Computed values

PBE0 predicts that NdFeO3 (Pnma) (on the r2SCAN+U structure) (remark: 4f levels left out) has a calculated band gap of 4.4 eV. As measured, it has an optical gap of 2.06 eV (orthorhombic).

HISS gives CeClO4W (Pc, #7) (r2SCAN+U relaxed structure) a calculated band gap of 4.1 eV.